Calculated properties

## MnPtNi$_{2}$ in #123, neutral Mn antisite on the Pt site, supercell of 32 atoms
DFT-r2SCAN results
DOS within ~0.4 eV of E$_{F}$: 0.650 states/eV per atom
spin polarisation in the vicinity of the Fermi level: -21.36 %
total magnetic moment per cell: 47.38 μB
maximum local spin moment: 3.797 μB

## Lu2Ni2Sn in P4/mbm
DFT-PBEsol results
heat of formation: -0.62 eV atom⁻¹

## ScWN$_{3}$(010) surface in #11, 3.5-Å-thick slab
DFT-HSE06 results
average nearest-neighbour interatomic distance: 1.842 Å
separation of the film's two opposite outermost atomic planes: 2.136 Å
shortest nearest-neighbor distance: 1.740 Å

## L12 FePd$_{3}$, Ru atom occupying a Pd lattice site, 1 of 24 replaced
DFT-PBEsol results
lattice parameter a: 3.822 Å
mean dopant–neighbour distance over the 12 closest atoms: 2.682 Å
per-atom volume change ΔV/V$_{0}$: -0.290 %

## RbBaBr3 in Pmmn, Cs substituting for Rb, 1 in 6
PET-OMat-S (machine-learned potential) results
ΔE$_{sub}$: -0.16 eV

## MoP in I41md, (110) surface, 6.8 Å film
DFT-r2SCAN results
surface energy per unit area: 2.04 J/m²

## NbSn$_{2}$S$_{6}$ in #162, 2D sheet, thickness of 2 layers
r2SCAN+D3(BJ) results
average nearest-neighbour interatomic distance: 2.467 Å
vertical distance between the top and bottom atoms: 8.720 Å
mean interlayer d-spacing: 5.868 Å

## Y$_{6}$ScAlN$_{8}$ in #10, neutral N monovacancy (site 1 of 4), supercell of 32 atoms
DFT-HSE06 results
theoretical widest band gap in the vicinity of the Fermi level: 0.689 eV
theoretical highest occupied to lowest unoccupied eigenvalue gap: 0.000 eV